{"compound": "BaTiO3/BaSnO3 superlattice (perovskite structure, (111) orientation)", "system": "period of 2 + 2 cation planes, relaxed to zero stress, R-3m, pseudocubic frame with a ≤ b ≤ c, mechanically clamped single-domain response at 0 K", "method": "r²SCAN+rVV10 with PBEsol's Born charges and ε∞", "remark": "this method missed its lab check; its symmetry isn't settled", "lowest principal static permittivity": 39.1, "middle principal static permittivity": 4280, "highest principal static permittivity": 4280}
{"compound": "(001) TiO2/ZrO2 SL (anatase)", "system": "(2,1) stacking, σ = 0, space group C2/c, a ≤ b in the ideal anatase cell, single domain, 0 K, clamped (fixed-strain) response", "method": "DFT (PBEsol)", "remark": "the same calculation in r2SCAN+rVV10 missed its lab check", "lowest principal static permittivity": 20.5, "middle principal static permittivity": 47.4, "highest principal static permittivity": 53.5}